Computed values

* H-modified TiN(100) (5.6 H nm⁻² added to the bare surface), recoil ejection of NH2 from the surface, kick along the outward normal to the group NH2 as a whole, which has 2 N-Ti bonds to the surface and whose N lies 0.71 Å below the highest atom, 0.71 nm² cell at 0 K, one trajectory after a recoil of 4.055 eV: r2SCAN molecular dynamics greatest force pulling the NH2 back 2.74 eV/Å, rise of the NH2 at the greatest force 0.79 Å, angle of its flight from the normal (as the NH2 comes clear) 20 degrees, kinetic energy of its lateral motion (as the NH2 comes clear) 0.04 eV, kinetic energy of its rotation and vibration (as the NH2 comes clear) 0.02 eV, kinetic energy of the slab (as the NH2 comes clear) 0.30 eV